Computed values

* bare W(110), (cyclopentadienyl)tris(dimethylamido)hafnium adsorbed on a full inhibitor layer of butanethiol (bound by BuSH → C4H9* + S* + ½ H2; 2.7 per nm²), less one molecule per cell,, 1.48 nm² cell: transition-state theory on rev-vdW-DF2//r2SCAN+rVV10 (remark: not checked against measurements; with estimated vibrations) activation energy for molecular desorption from the Arrhenius equation at 250 °C 1.20 eV, log10(k_des/s⁻¹) for molecular desorption at 150 °C 9.7, log10(k_des/s⁻¹) for molecular desorption at 250 °C 12.5
* gas-phase reaction AsMe2(SMe) → AsMe2 + SMe: PBE0-D3(BJ) (remark: not checked against measurements) DH_298 (bond dissociation enthalpy) 252.1 kJ mol⁻¹, ΔS of reaction at T = 298 K and p = 1 bar 155 J/(mol K)
* HCOOH(ads) → COOH(ads) + H(ads) on Mo(110) at an O precoverage of 10.7 nm⁻², 1.12 nm² surface supercell: harmonic transition-state theory on rev-vdW-DF2 (remark: this method missed its lab check on clean surfaces' barriers; the layer has a lower arrangement that the search missed; the barrier may be far too high, as the path may not begin at the reactant's lowest pose; counts from the reactant's rearranged layer; the top may be too high, as its layer is in a higher form than the reactant's; any barrier to entering the layer is left out) log10 γ (reaction probability per gas-phase collision with the surface, no blocking by the layer, 300 °C) -0.8
* InGaZnO₄ (amorphous, low density, 4.75 g/cm³), Ga atom (bonded to 4 O; 2.93 Å from the defect) at an O vacancy (charge +2; the missing O was bonded to 2 Ga and 1 Zn; nearest metals Ga at 2.5 Å, Ga at 2.9 Å, Zn at 3.0 Å, Ga at 3.6 Å and In at 3.8 Å): LAK on r2SCAN geometries (remark: such values missed their lab check; a learned potential made the glass) C_Q(⁷¹Ga) 20.4 MHz
* OH-terminated a-SiO₂ (rearranged) after substitution of F for 2.8 OH per nm², reaction OH(surface) + HF(g) → F(surface) + H2O(g), surface unit cell of 1.45 nm²: RPA@PBEsol//r2SCAN+rVV10 (remark: not checked against measurements; one patch of a glass that a learned potential made) average ΔE of reaction over the coverage range from zero to the present coverage -0.36 eV
* heavily titanium-doped β-Ga₂O₃ (C2/m) with dopants occupying 8.33% of the gallium sites (3.2×10²¹ atoms/cm³), periodic neutral impurity centers, 6 O in the first coordination shell, pristine r2SCAN lattice vectors, non-SOC calculation: TASK on r2SCAN geometries (remark: not checked against measurements) magnetic moment per dopant atom 1 Bohr magnetons, magnetic moment of the titanium atom 0.93 Bohr magnetons, mag. moment on the atoms bonded to Ti -0.09 Bohr magnetons
* gaseous nBuSH, name: 1-butanethiol: CCSD(T)//ωB97X-D3(BJ) (remark: not checked against measurements; the ion is at best metastable) AEA (anion consists of loosely bound fragments) -0.59 eV, vertical photodetachment energy of the anion (loosely associated fragments) 2.50 eV
* V_O near the SiO₂/4H-SiC interface, polar (0001) and (000-1) faces, 0.4 Å into the amorphous SiO2 from interface 2, the C face, (000-1), of 4H-SiC against SiO2, total charge 0, reaction: Si-C + H2O → Si-OH + H-C: r2SCAN (remark: one path at one site in one model; not checked against measurements) E_IS relative to neutral site + H₂O(g) 0.98 eV, E_TS − E(site⁰) − E(H₂O, gas) 1.19 eV, E_FS − E(site⁰) − E(H₂O, gas) -1.94 eV